Computed values

Calculations on a freestanding sheet of WSeTe with RPBE (remark: doubtful) yield an E_vac − E_CBM of 3.22 eV.
Calculations on TlAuO in Cmme with revPBE yield a cell volume per atom of 25.4 Å3/atom.